DFT results

- YAG (Y3Al5O12), point defect Ag_Al, 16a site, CN = 6 (O), d_avg = 1.92 Å: DFT-HSE06 nearest-neighbour Ag–O distance, charge state +2 1.97 Å, displacement of Ag from the lattice site in charge state +2 0.00 Å, nearest-neighbour Ag–O distance, charge state +1 1.98 Å, displacement of Ag from the lattice site in charge state +1 0.00 Å, nearest-neighbour Ag–O distance, charge state 0 2.11 Å, displacement of Ag from the lattice site in charge state 0 0.00 Å
- LiNbO3-type LiTaO3, point defect Ag_i: DFT-r2SCAN nearest-neighbour Ag–O distance, charge state 0 2.16 Å
- rhombohedral perovskite LaAlO3, point defect Ag_i: DFT-r2SCAN nearest-neighbour Ag–O distance, charge state +3 1.96 Å, nearest-neighbour Ag–O distance, charge state +2 2.05 Å, nearest-neighbour Ag–O distance, charge state +1 2.13 Å
- bixbyite Dy2O3, point defect Ag_i: DD-RSH-CAM (remark: the guest may have taken a host atom's site; this charge state isn't settled) nearest-neighbour Ag–O distance, charge state -2 2.39 Å